Computed values

Task: estimate the r²SCAN+rVV10 result for the bottom Mo(110) / wurtzite Al₀.₆₇Sc₀.₃₃N (0001) / top Al(111) capacitor at short circuit (8 cation planes thick, ordered alloy with zigzag chains of the rarer cation, bcc Mo and fcc Al strained to fit the film, abrupt single-domain model, polarized away from the top interface, at the interface that the polarization points away from) (remark: not checked against measurements; an electrode reconstructed).
Answer: area-normalised count of contacts from film nitrogen to electrode aluminum 10.9 per nm², minimum N(film)–Al(electrode) interatomic distance d_min 1.92 Å, mean contact distance between the film's nitrogen and the electrode's aluminum atoms 1.94 Å, area-normalised count of contacts from film scandium to electrode aluminum 14.5 per nm², minimum Sc(film)–Al(electrode) interatomic distance d_min 2.93 Å and mean contact distance between the film's scandium and the electrode's aluminum atoms 3.25 Å